Calculated properties

We ran r2SCAN+rVV10//rev-vdW-DF2 on the reaction Ru(CH2CHCHCH2)(PhEt)(g) → Ru(s) + PhEt(g) + CH2CHCHCH2(g) (PhEt: ethylbenzene) (remark: this method missed its lab check, putting depositions too far uphill) and found that its electronic reaction energy is -0.69 eV, its reaction free energy with each gas at 1 bar (200 °C) is -1.65 eV, its reaction free energy with each gas at 1 bar (300 °C) is -1.85 eV and its reaction free energy with each gas at 1 bar (400 °C) is -2.04 eV.